DFT results

Calculations on an O atom (neighbours Ga at 1.83 Å (which has 4 O), Ga at 1.83 Å (4 O), Zn at 1.95 Å (4 O)) in amorphous GaZnO_x (Ga/Zn = 1/1) (quenched, defect-free, sample ID 5) with r2SCAN ΔSCF (remark: not checked against measurements; a learned potential made the glass) yield an O 1s chemical shift in binding energy, referenced to the average of all O sites in the defect-free film of 0.22 eV.
Calculations on an O atom (bonded to H and O) of intact adsorbed H2O2 on clean, dimerized Si0.5Ge0.5(100) with p(2x2) dimer buckling (coverage 0.82 × 10¹⁴ cm⁻²) with PBEsol ΔSCF on r2SCAN+rVV10 geometries (remark: not checked against measurements; one random arrangement of the alloy; at best metastable, as a reacted form is lower; less sure, as electrons probably drifted into a level that the hole pulls down) yield a BE(O 1s) − BE(O 1s of O bonded to H and O in gaseous H2O2) of -3.93 eV.
Calculations on an O atom (neighbours Zn at 1.96 Å (which has 3 O), Zn at 1.98 Å (4 O), Zn at 2.17 Å (4 O), In at 2.18 Å (6 O); 2.78 Å from the defect) at interstitial H (charge -1; as H on metal; nearest metals Zn at 1.7 Å, In at 1.9 Å, Zn at 2.9 Å, Zn at 3.3 Å and Zn at 3.4 Å) in amorphous InZnO_x (In/Zn = 1/1) with HSE06 ΔSCF on r2SCAN geometries (remark: not checked against measurements; a learned potential made the glass; usually not the lowest form at this charge; includes a lasting rearrangement of the glass; without the cell's charged background, about 0.2 eV higher per unit of positive charge) yield an O 1s chemical shift in binding energy, referenced to the average of all O sites in the defect-free film of 0.35 eV.
With HSE06 ΔSCF, we obtain for an O atom (bonded to 2 Si at 1.62 to 1.63 Å with an angle of 168°; 2.2 Å from the defect's centre; 3.1 Å into the amorphous SiO2 from the interface) at an O vacancy (charge 0; 1.0 Å into the amorphous SiO2 from the interface) in a stack of SiO2/Si(111) (remark: atoms' shifts narrowly missed their lab check; one small model of the interface) an O 1s core-electron binding energy shift (ΔCEBE), zeroed at the interior average of the amorphous SiO2 film without the defect of -0.34 eV.
With PBEsol ΔSCF on r2SCAN+rVV10 geometries, we obtain for an O atom (bonded to C, and to Hf of the surface) of intact adsorbed RuCpEt(CO)2 on hydroxylated monoclinic HfO2(-111), with 2.3 terminal OH and 2.3 bridging OH per nm² (coverage 0.76 per nm²) (remark: not checked against measurements) a core-level O 1s binding-energy shift (relative to O bonded to C in gaseous RuCpEt(CO)2) of -0.15 eV.
Calculations on an O atom (neighbours Zn at 1.86 Å (which has 3 O), Ga at 1.86 Å (4 O), Zn at 1.95 Å (4 O); 2.97 Å from the defect) at an O vacancy holding one H (charge +1; as H on metal; the missing O was bonded to 4 Zn; nearest metals Zn at 1.8 Å, Zn at 2.1 Å, Zn at 2.7 Å, Zn at 2.8 Å and Ga at 3.5 Å) in non-crystalline In–Ga–Zn oxide with [In]:[Ga]:[Zn] = 1:3:6 with r2SCAN ΔSCF (remark: not checked against measurements; a learned potential made the glass; without the cell's charged background, about 0.2 eV higher per unit of positive charge) yield an O 1s chemical shift in binding energy, referenced to the average of all O sites in the defect-free film of 0.24 eV.
Calculations on an O atom (bonded to 2 Ga at 1.81 to 1.88 Å and 1 Zn at 1.93 Å; 3.2 Å from the defect's centre; 5.6 Å into the amorphous InGa3Zn2O8 from the other interface) at an O vacancy with added N (charge -1; 6.2 Å into the amorphous InGa3Zn2O8 from the interface) in a stack of a-HfO2/a-InGa3Zn2O8 stack with PBEsol ΔSCF on HSE06 geometries (remark: atoms' shifts narrowly missed their lab check; one small model of the interface; includes a wider rearrangement of the stack) yield an O 1s core-electron binding energy shift (ΔCEBE), zeroed at the interior average of the amorphous InGa3Zn2O8 film without the defect of -0.32 eV, an initial-state part of ΔE_B(O 1s) w.r.t. the mean E_B of interior sites in amorphous InGa3Zn2O8 with the defect absent of -0.49 eV and a final-state relaxation component of the oxygen 1s photoemission shift from the average line inside the amorphous InGa3Zn2O8 before the defect is introduced of 0.17 eV.
Calculations on an O atom (bonded to C, and to 3 Co of the surface) of intact adsorbed acetone on bare Co(0001) (coverage 1.19 per nm²) with r2SCAN ΔSCF on r2SCAN+rVV10 geometries (remark: not checked against measurements) yield a core-level O 1s binding-energy shift (relative to O bonded to C in gaseous acetone, after adding the adsorbate-free surface's work function) of -1.38 eV, an initial-state part of the O 1s shift (relative to O bonded to C in gaseous acetone, after adding the adsorbate-free surface's work function) of 2.72 eV and a final-state (screening) part of the O 1s shift (relative to O bonded to C in gaseous acetone, after adding the adsorbate-free surface's work function) of -4.10 eV.
With r2SCAN ΔSCF on r2SCAN+rVV10 geometries, we obtain for an O atom (in C5MoO5; bonded to C, and to Si of the surface; O-C 1.35 Å, O-surface Si 1.66 Å) of reacted Mo(CO)6 (split into C5MoO5 (on N and Si) and CO (on N and Si)) on clean β-Si3N4(0001) slab (coverage 0.67 × 10¹⁴ cm⁻²) (remark: not checked against measurements; the surface is metastable, as it has a lower form; other products may be lower) a core-level O 1s binding-energy shift relative to O bonded to C in gaseous hexacarbonylmolybdenum of -1.58 eV, an initial-state part of the O 1s shift (relative to O bonded to C in gaseous hexacarbonylmolybdenum) of -0.70 eV and a final-state (screening) part of the O 1s shift (relative to O bonded to C in gaseous hexacarbonylmolybdenum) of -0.88 eV.
Calculations on an O atom (neighbours Ga at 1.85 Å (which has 4 O), In at 2.12 Å (5 O), In at 2.14 Å (5 O); 3.62 Å from the defect) at an O vacancy with one H 2.4 Å away (charge -1; as H on metal; the missing O was bonded to 3 In and 1 Ga; the metals nearest to the vacant site are Ga at 1.4 Å, In at 1.9 Å, In at 2.1 Å, In at 2.5 Å and Ga at 3.4 Å) in InGaZnO4 with an amorphous structure with LAK ΔSCF on r2SCAN geometries (remark: not checked against measurements; a learned potential made the glass; it may ionize in a larger cell; metals trap two of the electrons, and in HSE06 such forms are almost never as stable as charge +1; without the cell's charged background, about 0.2 eV higher per unit of positive charge) yield an O 1s chemical shift in binding energy, referenced to the average of all O sites in the defect-free film of -0.16 eV.
With r2SCAN ΔSCF on r2SCAN+rVV10 geometries, we obtain for an O atom (in O2; bonded to O, and to Si of the surface) of reacted O3 (split into O2 (on Si) and H2NO (with NH2 from the slab, with no bond to the surface)) on amorphous Si2N2O terminated with 1.7 NH2, 3.4 OH and 3.4 NH per nm² (coverage 0.85 × 10¹⁴ cm⁻²) (remark: not checked against measurements; one small patch, and a learned potential made the glass; the surface is metastable, as it has a lower form; other products may be lower) an O 1s core-electron binding energy shift (ΔCEBE) relative to O bound to O in an isolated O3 molecule of -3.72 eV, an O 1s BE shift due to initial-state effects (reference: O attached to one O in an isolated O3 molecule) of -1.70 eV and a final-state effect on the oxygen 1s core-level shift from oxygen bonded to another O atom in an isolated O3 molecule of -2.02 eV.
Calculations on an O atom (of a hydroxyl; neighbours Ga at 1.92 Å (which has 4 O), In at 2.15 Å (4 O); H at 0.987 Å; 0.99 Å from the defect) at an O vacancy holding two H (charge +2; as one H on metal and a hydroxyl; the missing O was bonded to 3 In and 1 Ga; nearest metals In at 2.0 Å, In at 2.2 Å, Ga at 2.4 Å, In at 2.8 Å and In at 3.8 Å) in amorphous InGaO_x (In/Ga = 1/1) with r2SCAN ΔSCF (remark: a learned potential made the glass; without the cell's charged background, about 0.2 eV higher per unit of positive charge) yield an O 1s chemical shift in binding energy, referenced to the average of all O sites in the defect-free film of 1.65 eV.
With r2SCAN ΔSCF, we obtain for an O atom (neighbours Zn at 1.94 Å (which has 4 O), Zn at 1.95 Å (5 O), Ga at 1.97 Å (5 O), In at 2.50 Å (4 O); 3.4 Å from the defect) at an O vacancy holding one H (charge -1; as H on metal; the missing O was bonded to 1 In, 1 Ga and 1 Zn; nearest metals Ga at 1.5 Å, In at 1.8 Å, Zn at 2.3 Å, In at 3.4 Å and Ga at 3.6 Å) in non-crystalline In–Ga–Zn oxide with [In]:[Ga]:[Zn] = 1:4:1 (remark: not checked against measurements; a learned potential made the glass; metals trap two of the electrons, and in HSE06 such forms are almost never as stable as charge +1; without the cell's charged background, about 0.2 eV higher per unit of positive charge) an O 1s chemical shift in binding energy, referenced to the average of all O sites in the defect-free film of -0.76 eV.
With r2SCAN ΔSCF, we obtain for an O atom (neighbours Ga at 1.78 Å (which has 3 O), Zn at 1.94 Å (4 O), Zn at 2.05 Å (4 O); 2.56 Å from the defect) at an O vacancy (charge +2; the missing O was bonded to 1 Ga and 2 Zn; nearest metals Zn at 2.1 Å, Zn at 2.1 Å, Ga at 2.5 Å, Zn at 2.9 Å and Zn at 3.3 Å) in amorphous GaZnO_x (Ga/Zn = 1/2) (remark: not checked against measurements; a learned potential made the glass; includes a lasting rearrangement of the glass; without the cell's charged background, about 0.2 eV higher per unit of positive charge) an O 1s chemical shift in binding energy, referenced to the average of all O sites in the defect-free film of 0.67 eV.
With r2SCAN ΔSCF on HSE06 geometries, we obtain for an O atom (bonded to 2 Si at 1.62 to 1.65 Å with an angle of 109°; 5.3 Å from the defect's centre; 2.0 Å into the amorphous SiO2 from the interface) at an O vacancy (charge 0; 6.2 Å into the amorphous SiO2 from the interface) in a stack of m-HfO2(001)/a-SiO2 heterostructure (remark: atoms' shifts narrowly missed their lab check; one small model of the interface; includes this model's interface dipole) an E_B(O 1s) − mean E_B(O 1s, interior of defect-free monoclinic HfO2) of 1.61 eV.
With PBEsol ΔSCF on HSE06 geometries, we obtain for an O atom (bonded to 2 Al at 1.71 to 1.72 Å with an angle of 167°; 3.3 Å from the defect's centre; 4.7 Å into the amorphous Al2O3 from the interface) at an O vacancy with added 2 H (charge +4; 2.0 Å into the amorphous Al2O3 from the interface) in a stack of amorphous Al2O3 on amorphous SiO2 (remark: atoms' shifts narrowly missed their lab check; one small model of the interface; includes a wider rearrangement of the stack; an unsure alignment; atoms move off their sites; the passivant doesn't stay bonded at the defect) a defect-induced shift in the O 1s binding energy of the same atom of 2.36 eV, an O 1s initial-state shift referenced to the same atom without the defect of 2.49 eV and an O 1s ΔBE, final-state part (with defect minus without, same atom) of -0.13 eV.
With r2SCAN ΔSCF, we obtain for a hydroxyl's O at interstitial H (charge +1) in amorphous In-Ga-Zn oxide (In:Ga:Zn = 2:1:2) (remark: a learned potential made the glass; without the cell's charged background, about 0.2 eV higher per unit of positive charge; some sites aren't minima in HSE06; some sites include a lasting rearrangement of the glass) an average O 1s binding energy of the 4 sites bonded to 1 In and 1 Zn minus the average for O in the defect-free film of 1.26 eV and an average O 1s binding energy of the 4 sites bonded to 1 In and 2 Zn minus the average for O in the defect-free film of 1.86 eV.
With r2SCAN ΔSCF on HSE06 geometries, we obtain for an O atom (bonded to 3 Al at 1.73 to 2.01 Å; 1.4 Å from the defect's centre; 2.3 Å into the amorphous Al2O3 from the interface) at an O vacancy with added 2 H (charge +2; 1.4 Å into the amorphous Al2O3 from the interface) in a stack of amorphous Al2O3 on amorphous InGaZn4O7 (remark: atoms' shifts narrowly missed their lab check; one small model of the interface; includes a wider rearrangement of the stack) an O 1s core-electron binding energy shift (ΔCEBE), zeroed at the interior average of the amorphous Al2O3 film without the defect of 0.57 eV.
With PBEsol ΔSCF on r2SCAN+rVV10 geometries, we obtain for an O atom (bonded to H and O, and to Ti of the surface) of intact adsorbed H2O2 on hydroxylated anatase TiO2(001), with 4.7 terminal OH per nm² (coverage 0.78 per nm²) (remark: not checked against measurements; the real surface's full reconstruction is left out; less sure, as electrons probably drifted into a level that the hole pulls down) a BE(O 1s) − BE(O 1s of O bonded to H and O in gaseous H2O2) of -0.78 eV.
Calculations on a defect pair of F incorporated on the S sublattice and O incorporated on the S sublattice (F(S)–O(S)) in 2H-moly disulfide (space group P63/mmc) (2H polytype, at the measured lattice, charge -1, atom: O with 3 Mo at 1.99 to 2.06 Å and 1 F at 2.55 Å, part of the defect) with HSE06 ΔSCF on r2SCAN geometries (remark: such values missed their lab check) yield a ΔE_B(O 1s) relative to O_S (q = 0) of -0.32 eV.
Calculations on an O atom (neighbours Ga at 1.85 Å (which has 4 O), Ga at 1.88 Å (5 O), Ga at 2.01 Å (5 O)) in amorphous Ga2O3 (defect-free, quenched sample 8) with r2SCAN ΔSCF (remark: not checked against measurements; a learned potential made the glass) yield an O 1s chemical shift in binding energy, referenced to the average of all O sites in the defect-free film of -0.10 eV.
Calculations on an O atom (neighbours Ga at 1.80 Å (which has 4 O), Ga at 1.92 Å (4 O), In at 2.21 Å (6 O); 3.4 Å from the defect) at an O vacancy holding one H (charge +1; as H on metal; the missing O was bonded to 1 In and 2 Ga; nearest metals Ga at 1.6 Å, In at 2.5 Å, Ga at 2.8 Å, Ga at 2.8 Å and In at 3.2 Å) in non-crystalline In–Ga–Zn oxide with [In]:[Ga]:[Zn] = 2:3:1 with LAK ΔSCF on r2SCAN geometries (remark: not checked against measurements; a learned potential made the glass; includes a lasting rearrangement of the glass; without the cell's charged background, about 0.2 eV higher per unit of positive charge) yield an O 1s chemical shift in binding energy, referenced to the average of all O sites in the defect-free film of 0.04 eV.
Calculations on an O atom (neighbours Ga at 1.77 Å (which has 4 O), Ga at 1.78 Å (4 O); 2.84 Å from the defect) at an O vacancy (charge +2; the missing O was bonded to 3 Ga; nearest metals Ga at 2.2 Å, Ga at 2.4 Å, Ga at 2.5 Å, Ga at 2.5 Å and Ga at 2.8 Å) in amorphous GaZnO_x (Ga/Zn = 5/1) with LAK ΔSCF on r2SCAN geometries (remark: not checked against measurements; a learned potential made the glass; includes a lasting rearrangement of the glass; without the cell's charged background, about 0.2 eV higher per unit of positive charge) yield an O 1s chemical shift in binding energy, referenced to the average of all O sites in the defect-free film of -0.57 eV.
Calculations on an added O atom (bonded to 1 Zn at 2.00 Å, 1 Hf at 2.07 Å and 1 In at 2.13 Å; 1.1 Å into the amorphous InGaZnO4 from the interface) at interstitial O (charge -2; 1.1 Å into the amorphous InGaZnO4 from the interface) in a stack of a-HfO2/a-InGaZnO4 stack with r2SCAN ΔSCF on HSE06 geometries (remark: atoms' shifts narrowly missed their lab check; one small model of the interface; includes a wider rearrangement of the stack; atoms move off their sites) yield an O 1s core-electron binding energy shift (ΔCEBE), zeroed at the interior average of the amorphous InGaZnO4 film without the defect of -1.53 eV.